Calculations on AlNi12Ti2V (P-6m2) with DFT (r2SCAN) yield a net moment of 0.00 μB per atom.
With r2SCAN+rVV10, we obtain for HfN6Sc8 (R-3) a net moment of 0.00 μB per atom.
Calculations on Cu2I3Rb (Cmcm) with r2SCAN+rVV10 yield a net moment of 0.00 μB per atom.
Calculations on TiPd6Bi (P4/mmm) with r2SCAN+rVV10 yield a net moment of 0.00 μB per atom.
Calculations on ruthenium tetraboride (Pmmn) with r2SCAN+rVV10 yield a net moment of 0.00 μB per atom.
With DFT (r2SCAN), we obtain for DyPdGa2 (Cmcm) (remark: 4f moments left out) a net moment of 0.00 μB per atom.
With DFT (r2SCAN), we obtain for strontium molybdate(IV) (Pnma) a net moment of 0.00 μB per atom.
With r2SCAN+rVV10, we obtain for PdTe4 (Pmna) a net moment of 0.00 μB per atom.
Calculations on LaSi16Y15 (Cmm2) with DFT (r2SCAN) yield a net moment of 0.00 μB per atom.
With DFT (r2SCAN), we obtain for 6H-Al3Pu a net moment of 0.00 μB per atom.
Calculations on Li16O48SbTa15 (Cm) with r2SCANh yield a net moment of 0.00 μB per atom.
Calculations on Ag2Sr (Imma) with DFT-PBEsol yield a net moment of 0.00 μB per atom.